Formula & Space group & Theory & Remark & Mixing energy relative to WMoSe3Te and WMoSe3S in the P3m1 structure [meV per atom] \\
\hline
W2Mo2Se6TeS & P3m1 & optB88-vdW & doubtful: the cell and its end members may not have kept one structure & 7.851 \\